Within HSE06 ΔSCF on r²SCAN+rVV10 geometries, a surface N atom (bonded to 3 Si; 3.0 Å below the surface's top heavy atom; one of 11 alike) of amorphous Si₃N₄ bearing 4.3 NH₂ groups and 4.3 NH groups per square nanometer (remark: its lab check passed, but had no case like this; one small patch, and a learned potential made the glass; the surface is metastable, as it has a lower form) is found to have a N 1s XPS binding energy on the vacuum scale with single-line experimental calibration of 401.18 eV and a XPS chemical shift of N 1s from the substrate component of 0.10 eV.
Within r²SCAN+rVV10, an orthorhombic (Pca2_1) HfO₂(111) ferroelectric capacitor with W-terminated WN(0001) electrodes at zero bias (6 cation planes thick, NiAs-type WN strained to fit the film, abrupt single-domain model, polarization counted from cubic fluorite, at the interface that the polarization points away from) (remark: not checked against measurements; the electrode is strained by up to 5.0%) is found to have a density of atomic contacts across the interface between film-side O and electrode-side W of 15.6 per nm², a shortest O(film)–W(electrode) distance of 1.99 angstrom, a mean interfacial bond length between film O and electrode W of 2.21 angstrom, a density of atomic contacts across the interface between film-side Hf and electrode-side W of 33.4 per nm², a shortest Hf(film)–W(electrode) distance of 3.00 angstrom and a mean interfacial bond length between film Hf and electrode W of 3.41 angstrom.
Within LAK on r²SCAN geometries, an O atom (bonded to 1 In, 1 Ga and 1 Zn at 1.83 to 2.08 Å) in amorphous InGaZnO4 (cooled at 270 K/ps) (defect-free, quenched sample 1) (remark: such values missed their lab check; a learned potential made the glass) is found to have a ¹⁷O quadrupolar coupling constant C_Q of 4.38 MHz.
Within transition-state theory on HSE06-D3(BJ)//r²SCAN+rVV10, the reaction AsH2C(CH3)3(g) → AsHC(CH3)3* + H* (dissociative adsorption) at the two atoms of one dimer (bare Ge and bare Ge) on otherwise H-covered Ge(001)-2×1 (2.56 nm² cell) (remark: r2SCAN+rVV10 missed its lab check on barriers) is found to have a log₁₀ of the first-order rate constant for reaction from the adsorbed state, in s⁻¹, at 300 °C of 7.3, a log₁₀ of the first-order rate constant for reaction from the adsorbed state, in s⁻¹, at 400 °C of 8.1 and a log₁₀ of the first-order rate constant for reaction from the adsorbed state, in s⁻¹, at 500 °C of 8.7.
MoOCl₂* on the Si-terminated hexagonal MoSi₂(101̄1) surface was studied in detailed balance with unit sticking on RPBE//rev-vdW-DF2 (remark: the same calculation in rev-vdW-DF2 missed its lab check on binding energies), where its log10 of the rate constant for desorption in s⁻¹ at 200 °C equals -8.6, its log10 of the rate constant for desorption in s⁻¹ at 300 °C equals -3.8 and its log10 of the rate constant for desorption in s⁻¹ at 400 °C equals -0.5.
the reaction SiHCl3* → SiCl3* + H* on Rh(211) was studied in harmonic transition-state theory on RPBE//rev-vdW-DF2 (remark: it probably has a faster way to split; further bonds break past the saddle; the reactant is unbound in this method, so this means little), where its base-10 logarithm of the forward reaction rate constant in s⁻¹ at 200 °C equals 10.5, its base-10 logarithm of the forward reaction rate constant in s⁻¹ at 300 °C equals 10.9 and its base-10 logarithm of the forward reaction rate constant in s⁻¹ at 400 °C equals 11.2.
O vacancy with added N near the amorphous Al₂O₃/amorphous InGaZnO₄ interface (2.4 Å into the a-InGaZnO₄ from interface 1) was studied in HISS (remark: one site in one model; a nearby site is lower; a lower state of another sort isn't counted; includes a wider rearrangement of the stack; its depth differs with its charge; the same calculation in HSE06 missed its lab check), where its (+3/+2) charge transition level above the a-InGaZnO₄ VBM equals 2.13 eV.
Within LDA on r²SCAN+rVV10 geometries, a free-standing HfO₂ slab (parent phase: monoclinic P21/c, orientation: (100), cation layers: 6) (1 O adsorbed as peroxide per 27 Å² cell on each surface) (remark: not checked against measurements) is found to have a surface energy per unit area (mean of both faces, relative to the crystal and free O2 at 0 K) of 2.08 J m-2, an excess energy over the bulk monoclinic (P21/c) polymorph and free O₂ molecules at 0 K of 588.9 meV per cation, a reaction energy per O added to the bare film as a peroxide from O₂ (negative if favourable) of 0.078 eV and a magnitude of the vacuum potential step across the slab of 0.86 eV.
An N atom (in H6NSi2; bonded to 2 Si, and to Zr of the surface) of reacted trisilylamine (split into SiH3 (on O) and H6NSi2 (on Zr)) on clean m-ZrO₂(1̄11) (at a coverage of 0.75/nm²) was studied in PBEsol ΔSCF on r²SCAN+rVV10 geometries (remark: not checked against measurements; other products may be lower), where its nitrogen 1s core-electron binding energy shift (ΔCEBE) from N bonded to 3 Si in gaseous SiH₃(NSi₂H₆) equals -2.14 eV.
Within optB88-vdW//r²SCAN+rVV10, the reaction PH2(tBu) → PH2* + tBu* (PH2(tBu) = (tert-butyl)phosphine) on clean silicon (100) surface with p(2×2) ordering of buckled dimers (supercell area of 1.18 nm²) (remark: r2SCAN+rVV10 missed its lab check on barriers; a higher saddle may lie on the way; a lower path may exist) is found to have a barrier height measured from the adsorbed state of 1.45 eV and a TS energy relative to separated reactants of -0.24 eV.
the reaction between adsorbed NH₂ and one oxygen adatom yielding surface-bound NH and OH on the Si-terminated (011) face of IrSi (axes chosen so that b < a < c) was studied in RPBE//rev-vdW-DF2 (remark: a lower minimum lies just before the saddle), where its activation energy Ea (reference: reactants adsorbed separately) equals 0.18 eV.
the gas-phase dissociative electron attachment e⁻ + PtCl(CO) → Pt(CO) + Cl⁻ was studied in PBE0-D3(BJ)//ωB97X-D3(BJ) (remark: not checked against measurements; includes a large, rough spin-orbit shift), where its thermochemical threshold at 0 K equals -0.30 eV.
Within HSE, Cl on C's site in 4H-SiC (P63mc) (on the hexagonal site of C, net spin 0 μB at charge +1 and 1 μB at charge 0) (remark: the spin is unsure; a lower electronic state was found; the carrier changes its orbital on the way; from an extrapolated curve; such barriers missed their lab check, and real ones can be far lower) is found to have a classical electron trapping barrier from configuration-coordinate potential energy curves, defect charge +1 before capture of 0.00 eV.
Within HSE06 + Boltzmann transport with a constant mean free path, Zr3Al (Pm-3m) (r2SCAN structure) (remark: the same calculation in r2SCAN missed its lab check; the mean Hall coefficient's sign depends on the scattering that is assumed) is found to have a low-field Hall coefficient R0 at T = 295 K of 3.12 ×10⁻¹⁰ m³/C.
An ordered monolayer of the phosphonic acid C18H39O3P (R-PO(OH)2 → RPO3* + H2, R = octadecyl) on bare W(110) substrate was studied in r²SCAN+rVV10 on rev-vdW-DF2 geometries (remark: not checked against measurements; a small difference, which magnifies errors), where its reaction energy per additional molecule as coverage goes from 3.54 to 4.04 nm⁻² (negative if favourable) equals -5.2 eV and its reaction energy per additional molecule as coverage goes from 4.04 to 4.72 nm⁻² (negative if favourable) equals -5.5 eV.
SiMe3(NHSiMe3) adsorbed on bare NiSi(010), in the setting Pnma, whose b is the shortest axis (molecular adsorption, coverage 0.44 nm⁻²) was studied in rev-vdW-DF2 (remark: the thin slab distorts; the surface is metastable, as it has a lower form; at best metastable, as a reacted form is lower in r2SCAN+rVV10), where its shortest N-Si bond length between adsorbate and surface equals 2.07 angstrom.
Within ωB97M-V/SMD//B3LYP-D4 with no outer waters, aqueous [Co(HO2)3(H2O)3]⁻ (octahedral, quartet, ligand bound by 3 O, protonated at O ×3; ligand, in any protonation state: peroxide) is found to have a lowest Wiberg bond order from Co to the ligand's O of 0.21, a highest Wiberg bond order from Co to the ligand's O of 0.28, a min. Co–O(aqua) Wiberg bond order (WBO) of 0.11 and a maximum cobalt–water bond order (Wiberg) of 0.12.
Within HSE, interstitial H near the interface of amorphous SiO2 on amorphous InGaZnO4 (model 2) (4.0 Å into the amorphous SiO2 from interface 2, bonded to 1 O at charge +1, bonded to 1 Si at charge -1) (remark: one site in one model; one charge is only metastable; its depth differs with its charge; this method missed its lab check; includes rebonding) is found to have a mass-weighted distortion ΔQ (+1/-1) of 11.4 amu^½ Å.
the wet-etch step in which HF and H₃O⁺ in water jointly break the Sc-O bond of the Sc₂O₃ cluster model Sc(OH)₂(H₂O)-OSc(OH)₂(H₂O) (extra explicit H2O: 3, etchant: 1 mol/L, preassociated, pathway: metal binds incoming ligand first) was studied in ωB97M-V/C-PCM//B3LYP-D4 (remark: this method missed its lab check; the metal has fewer neighbors than in many solids, so may react far more easily than its film; the metal may hold too few waters; ωB97M-V's barriers on metals are below measured ones; forms with a further bridge, which can be much lower, were left out), where its largest free energy barrier at 25 °C measured from the reactants or any preceding minimum equals 71.1 kJ mol⁻¹ and its base-10 logarithm of the per-bond Eyring rate in s⁻¹ at 25 °C and a pre-associated etchant concentration of 1 mol L⁻¹ equals 0.3.
Within transition-state theory on rev-vdW-DF2//r²SCAN+rVV10, the etch step (*O)3ZrF + HF(g) → (*O)2ZrF2···*OH (HF adding across the Zr-O back bond; Zr in place of the reacting Si atom) on hydroxylated (101) face of α-cristobalite (SiO₂) bearing 4.9 Q³ silanols per nm² (in-plane cell area of 1.63 nm²) (remark: r2SCAN+rVV10 missed its lab check on barriers; a lower adsorbed state, with the proton already passed, may exist; a lower path may exist) is found to have a base-10 logarithm of the first-order rate constant in s⁻¹ for reaction of the adsorbed reactant at 25 °C of 6.8, a base-10 logarithm of the first-order rate constant in s⁻¹ for reaction of the adsorbed reactant at 250 °C of 9.5 and a base-10 logarithm of the first-order rate constant in s⁻¹ for reaction of the adsorbed reactant at 600 °C of 10.9.
Within r²SCAN, cubic NbO (Pm3̄m) (crystal structure from r2SCAN) is found to have a mean Fermi velocity vF of 6.58 ×10⁵ m/s.
A Hf atom (bonded to 6 O at 1.97 to 2.73 Å; 2.1 Å from the defect's centre; 4.8 Å into the amorphous HfO2 from the interface) at an O vacancy (charge +1; spin moment 1 μB; 5.5 Å into the amorphous HfO2 from the interface) in a stack of non-crystalline HfO₂ layer over a non-crystalline SiO₂ underlayer was studied in PBEsol ΔSCF on HSE06 geometries (remark: atoms' shifts narrowly missed their lab check; one small model of the interface; the mean of any spin-split line; the frozen core made Hf's shifts 21% too large in test molecules), where its EB(Hf 4f, with defect) − EB(Hf 4f, same atom without defect) equals -0.12 eV.
An O atom (bonded to C, and to Al of the surface) of intact adsorbed CoCp(CO)2 on a-Al₂O₃ with F coverage of 7.2 nm⁻² (at a coverage of 0.90/nm²) was studied in PBEsol ΔSCF on r²SCAN+rVV10 geometries (remark: not checked against measurements; one small patch, and a learned potential made the glass; the surface is metastable, as it has a lower form; a bond of the surface opens), where its core-level O 1s binding-energy shift (relative to O bonded to C in gaseous CoCp(CO)2) equals 1.03 eV.
Within LC-ωPBE-D3(BJ)/SMD//B3LYP-D4, the Y–O cleavage reaction Y(OH)₂(H₂O)–OSi(OH)₃ + HF + H₃O⁺ in water (yttrium silicate cluster model) (with 3 extra explicit solvent waters and 1 molar etchant (already assembled), an alternative to the lowest-lying pathway found, new ligand first attaches to the metal center) (remark: this method missed its lab check; the metal has fewer neighbors than in many solids, so may react far more easily than its film; the metal may hold too few waters; ωB97M-V's barriers on metals are below measured ones; forms with a further bridge, which can be much lower, were left out) is found to have a largest free energy barrier at 25 °C measured from the reactants or any preceding minimum of 46.9 kJ mol⁻¹.
Within PBEsol ΔSCF on r²SCAN+rVV10 geometries, a C atom (bonded to H and 2 C, and to Ir of the surface; C-C 1.50 to 1.52 Å, C-surface Ir 2.10 Å; one of 2 alike) of intact adsorbed RuCp2 on adsorbate-free Ir(111) (at a coverage of 0.98/nm²) (remark: its lab check passed, but had no case like this; partly dissociated, with a bond stretched by over 18%; at best metastable, as a reacted form is lower) is found to have a C 1s core-level binding energy relative to EF (calibrated against one experimental peak) of 283.75 eV.
one W atom on free-standing monolayer 1H-MoS2 with two S vacancies, one in each face and as close as they can be, at 6% biaxial tension (where it lands) was studied in r²SCAN+rVV10 (remark: this method missed its lab check), where its perpendicular distance from the mid-plane of the sheet equals 1.27 angstrom.
the gas-phase dissociation C3F6 → CF3CCF2 + F (parent molecule: hexafluoropropene) was studied in B2GP-PLYP-D3(BJ)//ωB97X-D3(BJ) (remark: not checked against measurements), where its bond dissociation energy (BDE) at 0 K equals 5.05 eV.
An O atom (bonded to 3 In and 1 Ga; to 2 In and 1 Ga without the defect; 3.46 Å from the defect) at interstitial H (charge -1; as H on metal; nearest metals In at 1.8 Å, In at 2.0 Å, Ga at 3.3 Å, Ga at 3.4 Å and Ga at 3.5 Å) in amorphous oxide of In and Ga in the atomic ratio 3:1 was studied in r²SCAN (remark: not checked against measurements; a learned potential made the glass; usually not the lowest form at this charge; includes a lasting rearrangement of the glass; without the cell's charged background, about 0.2 eV higher per unit of positive charge; with the core hole its sign may differ), where its ΔEB(O 1s, initial state) with respect to the pristine-film O average equals 0.18 eV and its initial-state contribution to the O 1s binding energy shift, referenced to the same atom with no defect present equals 0.34 eV.
Within HSE06 on r²SCAN geometries, an O atom (neighbours Zn at 1.89 Å (which has 5 O), Ga at 1.92 Å (4 O), Zn at 1.97 Å (4 O), In at 2.45 Å (6 O); 3.93 Å from the defect) at an O vacancy (charge +2; the missing O was bonded to 2 In, 1 Ga and 1 Zn; nearest metals In at 2.2 Å, Ga at 2.3 Å, In at 2.3 Å, Zn at 2.9 Å and Zn at 3.4 Å) in amorphous In-Ga-Zn-O (In:Ga:Zn = 2:1:3) (remark: such values missed their lab check; a learned potential made the glass; includes a lasting rearrangement of the glass) is found to have a ¹⁷O quadrupolar coupling constant C_Q of -1.85 MHz and an asymmetry ηQ of the quadrupole coupling tensor of 0.60.
Within r²SCAN+rVV10, F/Mo(110) with 1.2 F atoms nm⁻² adsorbed on the originally clean surface (cell area 0.84 nm²) (remark: this method missed its lab check on level shifts) is found to have a work function (WF) of 4.67 eV and a work function change relative to the unmodified surface of 0.01 eV.
Within DFT-LDA, monoclinic (P21/c) ZrO2 with La on 6.25% of the cation sites and compensating vacancies on 1.56% of the O sites (clamped to the polar phase's (111) plane at -3% biaxial strain, in its own lowest orientation, one quasi-random Zr30La2O63 cell) (remark: not checked against measurements) is found to have a mean static relative permittivity at constant strain of 20.7, an out-of-plane static dielectric constant at constant strain, long axis about 55° and twofold axis about 55° off the film normal, the normal lying in its acute angle of 22.3, an average high-frequency dielectric constant ε∞ of 5.36, a minimum principal value of the static relative permittivity tensor at fixed strain of 16.7, an intermediate principal clamped static permittivity ε^S of 21.3 and a highest principal component of the static clamped-strain permittivity of 24.1.
Within ωB97X-D3(BJ), the exchange reaction In(CH₃)₃(g) + AlI₃(g) → In(CH₃)₂I(g) + Al(CH₃)I₂(g) is found to have a ΔS of reaction at 1 bar and 298 K of 13.8 J/(mol K) and a ΔZPVE from reactants to products of 2.3 kJ mol⁻¹.